Calculated properties

LiNbSe3 in #99 by DFT-PBEsol -> atomic volume 27.6 Å^3/atom
HfSnS3O in Cm, +2.4% uniaxial strain along [010] by DFT-PBE -> atomic volume 21.8 Å^3/atom
AsI3 in R-3, at 1.5 GPa by rev-vdW-DF2 -> harmonic average of the effective mass of holes over crystal directions 0.752 m_0
TeSe5 in #5, under 4.5 GPa pressure by PET-OMAD-S+D3(BJ) (machine-learned potential) -> lowest zone-center optical phonon frequency (negative if imaginary) 49.69 1/cm
ordered GaP0.5As0.5 in #6 by DFT (r2SCAN) -> atomic volume 21.5 Å^3/atom
zinc germanium nitride in #156, in the ZnSiN2 lattice by revPBE+D3(BJ) -> modulus of rigidity (Hill average) 58.49 GPa, E_Hill 162.9 GPa, elastic stiffness constant C11 349.6 GPa, elastic stiffness constant C12 204.9 GPa, elastic stiffness constant C13 174.8 GPa, elastic stiffness constant C33 490.4 GPa
HfPtSe4, sheet by DFT-PBE -> formation energy per atom -0.78 eV/atom
Y2InGaS6 in P-6m2 by DFT (r2SCAN) -> calculated density 3.880 g/cm³, average nearest-neighbor distance 2.531 angstrom, cell parameter a 4.226 angstrom, c-axis length 15.35 angstrom, mean Y-site bond distance (CN = 6) 2.773 angstrom
ordered Ge1.5Sn1.5N4 in #166, biaxial ε∥ = +2%, (11-20) plane by DFT-PBEsol -> strain energy per atom 11.97 meV per atom, mean in-plane stress (negative in compression) 8.321 GPa
CoNi2Si6 in #71, biaxial ε∥ = -0.8%, (001) plane by MACE-MPA-0 (machine-learned potential) -> strain energy per atom 1.572 meV per atom, mean in-plane stress (negative in compression) -2.412 GPa
YCo3Ni4O12 in #204 by DFT (r2SCAN) -> largest on-site spin moment 1.910 Bohr magnetons
Sn2OH2 in #12 by HSE06@PBE -> theoretical VBM–CBM gap 0.78 eV